Relaxed structures from a DFT study of Ir(CH2CHCHCH2)Cp adsorbed on Ir(211) precovered with 7.7 CO per nm²

They can include metastable forms and reference structures, such as a clean host or a free molecule. Learned potentials proposed many of the starting structures, and made any amorphous part.

A slab (C23H11Ir121O14), relaxed in rev-vdW-DF2 with the first 60 atoms held:
169
Lattice="13.643 0 0 -2.7286 13.3674 0 0 0 30" pbc="T T F"
Ir 6.822 0 6
Ir -0.273 1.337 6
Ir 6.276 2.674 6
Ir -0.819 4.01 6
Ir 5.73 5.347 6
Ir -1.364 6.684 6
Ir 5.184 8.02 6
Ir -1.91 9.357 6
Ir 4.639 10.694 6
Ir -2.456 12.031 6
Ir 2.183 0.446 6.788
Ir 8.732 1.782 6.788
Ir 1.637 3.119 6.788
Ir 8.186 4.456 6.788
Ir 1.091 5.792 6.788
Ir 7.64 7.129 6.788
Ir 0.546 8.466 6.788
Ir 7.094 9.803 6.788
Ir 0 11.139 6.788
Ir 6.549 12.476 6.788
Ir 11.187 0.891 7.575
Ir 4.093 2.228 7.575
Ir 10.642 3.565 7.575
Ir 3.547 4.901 7.575
Ir 10.096 6.238 7.575
Ir 3.002 7.575 7.575
Ir 9.55 8.912 7.575
Ir 2.456 10.248 7.575
Ir 9.004 11.585 7.575
Ir 1.91 12.922 7.575
Ir 0 0 8.363
Ir 6.549 1.337 8.363
Ir -0.546 2.674 8.363
Ir 6.003 4.01 8.363
Ir -1.091 5.347 8.363
Ir 5.457 6.684 8.363
Ir -1.637 8.02 8.363
Ir 4.912 9.357 8.363
Ir -2.183 10.694 8.363
Ir 4.366 12.031 8.363
Ir 9.004 0.446 9.151
Ir 1.91 1.782 9.151
Ir 8.459 3.119 9.151
Ir 1.364 4.456 9.151
Ir 7.913 5.792 9.151
Ir 0.819 7.129 9.151
Ir 7.367 8.466 9.151
Ir 0.273 9.803 9.151
Ir 6.822 11.139 9.151
Ir -0.273 12.476 9.151
Ir 4.366 0.891 9.938
Ir 10.914 2.228 9.938
Ir 3.82 3.565 9.938
Ir 10.369 4.901 9.938
Ir 3.274 6.238 9.938
Ir 9.823 7.575 9.938
Ir 2.729 8.912 9.938
Ir 9.277 10.248 9.938
Ir 2.183 11.585 9.938
Ir 8.732 12.922 9.938
Ir 6.812 0.001 10.712
Ir 13.363 1.324 10.688
Ir 6.26 2.671 10.717
Ir 12.809 3.999 10.704
Ir 5.727 5.342 10.704
Ir 12.26 6.688 10.69
Ir 5.168 8.02 10.71
Ir 11.721 9.361 10.698
Ir 4.629 10.694 10.709
Ir 11.179 12.03 10.703
Ir 2.159 0.423 11.512
Ir 8.717 1.785 11.505
Ir 1.61 3.096 11.488
Ir 8.157 4.455 11.519
Ir 1.066 5.776 11.477
Ir 7.624 7.122 11.502
Ir 0.523 8.473 11.478
Ir 7.079 9.802 11.507
Ir -0.026 11.133 11.512
Ir 6.534 12.479 11.514
Ir 11.187 0.899 12.277
Ir 4.069 2.226 12.339
Ir 10.611 3.574 12.287
Ir 3.557 4.886 12.297
Ir 10.095 6.225 12.281
Ir 3.005 7.574 12.284
Ir 9.54 8.9 12.282
Ir 2.437 10.238 12.298
Ir 8.992 11.578 12.26
Ir 1.912 12.904 12.301
Ir 13.627 0.003 13.042
Ir 6.529 1.343 13.042
Ir 5.44 6.668 13.031
Ir 11.996 7.994 13.05
Ir 11.439 10.688 13.04
Ir 4.348 12.016 13.046
Ir -0.548 2.677 13.117
Ir 5.967 4.007 13.078
Ir -1.086 5.364 13.086
Ir 4.887 9.366 13.06
Ir 1.868 1.752 13.849
Ir 1.33 4.484 13.791
Ir 0.799 7.123 13.766
Ir 8.933 0.436 13.936
Ir 7.873 5.803 13.947
Ir 7.275 8.454 13.934
Ir 6.759 11.131 13.935
Ir 8.421 3.115 13.973
Ir 0.19 9.744 13.992
Ir -0.328 12.455 13.963
Ir 4.427 0.898 14.595
Ir 10.976 2.199 14.611
Ir 10.424 4.869 14.643
Ir 3.314 6.244 14.568
Ir 9.847 7.639 14.58
Ir 2.692 8.871 14.61
Ir 2.247 11.574 14.602
Ir 3.622 3.514 14.705
Ir 9.357 10.275 14.658
Ir 8.811 12.928 14.65
Ir -0.747 4.063 15.4
C 6.573 8.364 15.646
C 8.362 0.372 15.698
C 7.653 3.053 15.655
C -0.395 9.424 15.71
C 1.129 1.634 15.833
C 7.614 5.818 15.782
C 6.377 11.088 15.755
C -0.581 12.278 15.788
H 0.239 0.997 15.867
C 9.686 11.731 16.044
C 11.277 0.916 16.145
C 9.727 8.959 16.126
C 4.025 6.145 16.274
C 4.935 0.856 16.379
H 1.915 1.146 16.423
C 0.874 2.993 16.396
C 10.95 6.027 16.426
H -0.575 6.872 16.361
C 2.582 8.604 16.448
C 2.722 11.431 16.396
C 2.132 3.809 16.519
C -1.207 6.009 16.549
O 7.18 3.044 16.71
H 1.989 4.875 16.71
O 6.134 8.319 16.712
O 8.035 0.338 16.804
C 10.517 4.69 16.822
H 10.41 6.886 16.832
O -0.732 9.205 16.796
C 3.381 3.239 16.86
O 7.519 5.841 16.936
O 6.19 11.073 16.893
O -0.655 12.166 16.936
O 10.145 11.836 17.122
H 3.364 2.197 17.158
O 11.238 0.928 17.329
C 11.722 3.981 17.307
H 9.542 4.479 17.264
O 4.476 6.107 17.343
O 9.783 8.887 17.307
H 0.473 2.855 17.422
H 4.14 3.834 17.372
C -0.828 4.915 17.373
O 5.272 0.864 17.488
O 3.059 11.378 17.502
O 2.456 8.427 17.585
H 11.678 3.035 17.842
H 0.076 4.837 17.971
